Simulation summary

ωB97X-D3(BJ) run on gaseous YCl3(NH3)⁻, doublet, anion of: amminetrichloroyttrium finished: zero-point energy correction = 1.103 eV, smallest harmonic wavenumber = 46 cm⁻¹, highest ν_harm = 3637 cm⁻¹
RPBE-D3//r2SCAN+rVV10 run on NiCp2 adsorbed on α-cristobalite SiO2(101) with 4.9 single silanols per nm², coverage 0.61 per nm², intact (remark: the same calculation in r2SCAN+rVV10 missed its lab check) finished: adsorbate binding energy Eb (more negative = stronger binding) = -0.56 eV
r2SCAN+rVV10 run on (Ca, Zr)-codoped w-AlN with Ca on 8.33% and Zr on 8.33% of cation sites, (0001) film at -3% biaxial strain, one quasi-random Al40Ca4Zr4N48 cell finished: average QTAIM atomic charge of Al = 2.50 e, average QTAIM atomic charge of Ca = 1.42 e, average QTAIM atomic charge of Zr = 2.28 e, average QTAIM atomic charge of N = -2.39 e
PBEsol on rescaled r2SCAN geometries run on RhAl [Pm-3m], free-standing 0.48 nm diameter [100] nanowire, 4 atoms per repeat, as Al2Rh2, 300 K, current along the wire (remark: not checked against measurements) finished: conductance in the ballistic limit = 2.16 G₀, area-specific ballistic conductance G_bal/A = 0.947 ×10¹⁵ S/m², per-area ballistic conductance ratio (G/A)/(G/A)_bulk = 1.97, ratio of electrical conductivity to that of the bulk for a common constant relaxation time = 1.52, majority-spin ballistic conductance fraction G_maj/(G_maj + G_min) = 46 %
DD-RSH-CAM run on alpha-AlF3 [R-3c], Ge on Al's site (remark: this method missed its lab check) finished: maximum stable charge state = 1 e, lowest stable defect charge state = -1 e
RPBE at r2SCAN's lattice run on diamond cubic Si [Fd-3m], B on Si's site next to Sn on Si's site, charge -1, C3v symmetry finished: average distance between the defect B and its 3 neighbouring Si atoms in a supercell of 64 lattice sites sampled at a single k-point = 2.054 Å
HSE06 on r2SCAN geometries run on amorphous indium zinc oxide with an atomic In:Zn ratio of 2:1, Zn atom (bonded to 3 O; to 4 O without the defect; 2.39 Å from the defect) at an O vacancy holding one H (charge -1; as H on metal; the missing O was bonded to 3 In; nearest metals In at 1.5 Å, In at 2.1 Å, In at 2.4 Å, Zn at 2.4 Å and In at 3.6 Å) (remark: such values missed their lab check; a learned potential made the glass; it may ionize in a larger cell; metals trap two of the electrons, and in HSE06 such forms are almost never as stable as charge +1; includes a lasting rearrangement of the glass) finished: ⁶⁷Zn C_Q = 46.5 MHz
HSE06 on r2SCAN geometries run on a-In–Ga–Zn–O with cation ratio In:Ga:Zn = 2:1:1, In atom (bonded to 6 O; 3.80 Å from the defect) at an O vacancy holding one H (charge +1; as H on metal; the missing O was bonded to 2 In and 2 Zn; nearest metals Zn at 2.0 Å, In at 2.2 Å, In at 2.2 Å, Zn at 2.5 Å and Zn at 3.5 Å) (remark: such values missed their lab check, which had only other elements; a learned potential made the glass) finished: nuclear quadrupole interaction constant C_Q(¹¹⁵In) = -98 MHz
ωB97M-V/SMD//B3LYP-D4 with no outer waters run on aqueous [ZrF2(H2O)6]²⁺, dodecahedral, singlet finished: HOMO energy = -12.771 eV, E(LUMO) (may correspond to a diffuse state) = 0.321 eV, solvation free energy (continuum model) = -1027.3 kJ/mol, total dipole moment (COM origin) = 18.54 D
HSE06-D3(BJ)//r2SCAN+rVV10 run on non-crystalline HfO2 with 6.7 surface OH groups per square nanometer, reaction [C2H5O]* + MoCl5 → Cl* + [C2H5O]MoCl4 at a full inhibitor layer of ethanol (bound by EtOH + OH* → C2H5O* + H2O; 5.9 per nm²), less one molecule per cell,, 1.19 nm² cell (remark: not checked against measurements; in the adsorbed product the ligand only bridges to the surface; one patch of a glass that a learned potential made) finished: energy change of reaction from isolated reactants to adsorbed products = -2.31 eV
RPBE//rev-vdW-DF2 run on formation of cyclo[CCHCHCCHCH]* and H* from cyclo[CCHCHCHCHCH]* on the W(110) facet finished: Ea from the adsorbed reactant = 1.00 eV
PBEsol run on (NH2 + H)/AlN(10-10) at full coverage (one NH2 atop each surface Al, one H atop each surface N), band of the N-C stretch of CH3 bonded to N (the 3rd highest in wavenumber of 3 such; 2 modes per cell) at the reacting site after the step N-H* + Hf(NEtMe)4 → N-Hf(NEtMe)3* + HNEtMe, 0.9 nm² cell (remark: the product may have lower forms) finished: harmonic vibrational frequency (intensity-weighted average) = 987 cm⁻¹
LAK ΔSCF on r2SCAN geometries run on low-density a-InGaZnO4 (ρ = 4.75 g/cm³), In atom (with a share of the trapped electrons; neighbours O at 2.16, 2.19 and 2.30 Å; nearest metal In at 2.90 Å; 3.25 Å from the defect) at an O vacancy holding one H (charge -1; as H on metal; the missing O was bonded to 2 In and 1 Ga; nearest metals Ga at 1.8 Å, In at 2.2 Å, Zn at 2.7 Å, Ga at 3.0 Å and In at 3.2 Å) (remark: not checked against measurements; a learned potential made the glass; it may ionize in a larger cell; metals trap two of the electrons, and in HSE06 such forms are almost never as stable as charge +1; without the cell's charged background, about 0.2 eV higher per unit of positive charge) finished: indium 3d core-level binding energy minus its mean value in the film without defects = -0.56 eV
CCSD(T)//PBE0-D3(BJ) run on gas-phase reaction AlHMe2 + HF → AlMe2F + H2 finished: enthalpy of reaction at 298 K = -184.8 kJ/mol
ωB97M(2)//PBE0-D3(BJ) run on gas-phase reaction Si3H8 + H2O → SiH2(SiH3)(OH) + SiH4 (remark: not checked against measurements; the barrier from the reactants' complex may be much higher) finished: one-step barrier height in enthalpy at 298 K with respect to the free reactants = 166.9 kJ/mol
HSE06 run on cubic C [Fd-3m, no. 227], substitutional Al atom (remark: not checked against measurements) finished: luminescence band width at 300 K for capture of an electron by the defect with charge 0 = 0.40 eV
ωB97M-V//ωB97X-D3(BJ) run on gaseous HtBu-amd, name: N,N'-di-tert-butylacetamidine finished: vertical ionisation energy (VIE) = 7.86 eV, AIE = 7.36 eV
r²SCAN run on cubic Ge [Fd-3m, no. 227], in compression along [111], other stresses relaxed finished: transverse strain perpendicular to the loading direction and to [1-10] at 12% compressive strain = 2.9 %, transverse strain perpendicular to the loading direction and to [1-10] at 14% compressive strain = 3.7 %, transverse strain perpendicular to the loading direction and to [1-10] at 16% compressive strain = 4.4 %, transverse strain perpendicular to the loading direction and to [1-10] at 17.4% compressive strain = 5.0 %, transverse strain perpendicular to the loading direction and to [1-10] at 18% compressive strain = 5.3 %, transverse strain perpendicular to the loading direction and to [1-10] at 19% compressive strain = 5.9 %
HSE06 run on Yb-substituted wurtzite GaN (16.7% cation-site substitution), stress-free, one quasi-random Ga40Yb8N48 cell (remark: the same calculation in r2SCAN+rVV10 missed its lab check) finished: electronic dielectric constant in the basal plane = 5.30, high-frequency relative permittivity ε∞ along c = 5.43
PBE0-D3(BJ)//ωB97X-D3(BJ) run on gas-phase ion-pair formation e⁻ + MoO2(Me-amd) → MoO(Me-amd)⁺ + O⁻ + e⁻, Me-amd: N,N'-dimethylacetamidinato (remark: not checked against measurements) finished: thermodynamic threshold (T = 0 K) = 11.71 eV
RPBE//r2SCAN+rVV10 run on YF3 (010) surface, reaction Y(Me2amd)2* + F* → Y vacancy + YF(Me2amd)2(g) (Me2amd = N,N'-dimethylacetamidinate) at a top Y atom (originally bonded to 8 F), 1.66 nm² cell (remark: not checked against measurements; a state may be metastable) finished: etch product desorption energy = 0.46 eV
ωB97M-V with measured sublimation enthalpies run on reaction Ru(CH2CHCH2)2(cod)(g) + 39 O3(g) → Ru(s) + 14 CO2(g) + 39 O2(g) + 11 H2O(g), cod: 1,5-cyclooctadiene (remark: this method missed its lab check) finished: ΔrH(298 K) = -159.30 eV
rev-vdW-DF2 run on Al(C2H5)2 adsorbed on Al/Co-terminated CoAl(110) (remark: this method missed its lab check) finished: formation energy w.r.t. Al(s) + CH4(g) + H2(g) = 1.19 eV
transition-state theory on rev-vdW-DF2//r2SCAN+rVV10 (no better than guessing on published processes) run on bare Ru(0001) vs. methylated a-SiO2 as a SiOCH model (2.8 nm⁻² Si-CH3, 1.4 nm⁻² OH), initial uptake of bis(ethylcyclopentadienyl)ruthenium after the inhibitor 1,3-dimethylimidazol-2-ylidene (100 Pa; a layer with a one-molecule gap in each cell wherever it stays), precursor at 10 Pa (remark: this method missed its lab check on sticking probabilities; first steps on ideal surfaces, not a film's selectivity; one patch of a glass that a learned potential made; the slab may have a lower form; this approach missed its lab check on selectivity; uptake on Ru(0001) is rough; uptake on SiOCH may be too high) finished: log10 uptake rate on Ru(0001) minus log10 uptake rate on SiOCH at 250 °C = 10.9, log10 uptake rate on Ru(0001) minus log10 uptake rate on SiOCH at 350 °C = 8.5
PBE0-D3(BJ)/SMD//B3LYP-D4 run on aqueous cleavage of the Si-O bond of SiF2-O in the ring SiF2O(SiH2O)3 (a cluster model of SiO2) by HF, 3 further explicit waters, etchant at 1 mol/L, associative path (remark: this method missed its lab check) finished: ΔG(separated reactants → reactant complex) at 25 °C = 24.8 kJ/mol, ΔG_TS1 referenced to the separate reactants (Si–F bond making and H transfer, T = 25 °C) = 29.9 kJ/mol, ΔG of the first intermediate (adduct) vs. separated reactants at 25 °C = 13.2 kJ/mol, ΔG‡(TS2) with respect to the separated reactants for Si–O bond formation at 25 °C = 54.0 kJ/mol, relative free energy at 25 °C of the adduct formed as the second intermediate, with the sum of the isolated reactants set to zero = 45.7 kJ/mol, ΔG(separated reactants → adduct IM3) at 25 °C = 40.6 kJ/mol
RPBE ΔSCF on r2SCAN+rVV10 geometries run on O-terminated TiN(111) (1 ML of O on the sites of the next N layer, with H on one third of the O atoms), Xe atom (no bond to the surface) of reacted XeF2 (split into Xe (with no bond to the surface) and 2 × F (on Ti)), coverage 1.08 per nm² (remark: its lab check passed, but had no case like this; an idealized termination; other products may be lower; the hole is probably overscreened in this small cell) finished: Xe 3d5/2 XPS peak position on a Fermi-referenced binding-energy scale calibrated with one measured line = 671.49 eV
transition-state theory on r2SCAN+rVV10 run on Mo (110), bare, reaction [C8H17S]* + MoCl5 → Cl* + [C8H17S]MoCl4* at a full inhibitor layer of 1-octanethiol (bound by OctSH → C8H17S* + ½ H2; 5.9 per nm²), 1.54 nm² cell, gas at 10 Pa (remark: not checked against measurements; from a constrained structure, not a true saddle; the top may be a constrained point on the way into the layer; with estimated vibrations) finished: log kb (base 10, backward reaction, s⁻¹) at 400 °C = -5.0, log10 γ (γ = reaction probability per collision) at 400 °C = -16.0
LAK on r2SCAN geometries run on a-In–Ga–Zn–O with cation ratio In:Ga:Zn = 10:1:1, O atom (bonded to 2 In and 2 Zn at 1.92 to 2.43 Å), defect-free, quenched sample 2 (remark: such values missed their lab check; a learned potential made the glass) finished: ¹⁷O C_Q = 2.73 MHz
ωB97M-V/SMD//B3LYP-D4 with no outer waters run on [Pb(HO2)3]⁻ anion in water, distorted trigonal pyramidal, singlet, ligand bound by 3 O, protonated at O ×3; ligand, in any protonation state: peroxide finished: q_IAO(Pb) = 1.23 e, ⟨q_IAO(HO2)⟩ per ligand = -0.74 e, highest IAO charge on any H atom = 0.368 e
transition-state theory on HSE06-D3(BJ)//r2SCAN+rVV10 run on otherwise H-covered 4H-SiC(000-1), reaction SiHCl3(g) → SiCl3* + H* (dissociative adsorption) at two neighbouring top atoms (bare C and bare C), 0.98 nm² cell (remark: r2SCAN+rVV10 missed its lab check on barriers; a barrierless path may exist; a spin crossing wasn't calculated) finished: log10 of the reaction rate per free site in s⁻¹ from the gas at 1 Torr and 1100 °C = 4.3, log10 of the reaction rate per free site in s⁻¹ from the gas at 1 Torr and 1350 °C = 4.1, log10 of the reaction rate per free site in s⁻¹ from the gas at 1 Torr and 1600 °C = 4.0
ωB97M-V//ωB97X-D3(BJ) run on the gas-phase dissociation Ru(PH3)⁻ → Ru⁻ + PH3 (remark: not checked against measurements; a ground state's spin is unsure; spin-contaminated; an atom's spin-orbit lowering may be too small) finished: dissociation energy D_0 = 0.70 eV
B2GP-PLYP-D3(BJ)//ωB97X-D3(BJ) run on gaseous FeS2, name: iron disulfide (remark: not checked against measurements) finished: vertical detachment energy (VDE) of the anion = 3.88 eV